crystal  system  method  remark  N-N distance in the transition state (breaking bond) [Å]  magnitude of the transition state's imaginary frequency (rigid slab) [cm-1]  net Bader charge on the adsorbate in the transition state [e]  zero-point correction to the forward barrier [eV]
the reaction N2H4* → 2 NH2* on Ru(10-15) precovered with 8.9 NH per nm²  1.35 nm² cell  rev-vdW-DF2  the layer rearranges into a higher form than its reference, and a lower one may exist  1.84  425  -0.13  -0.11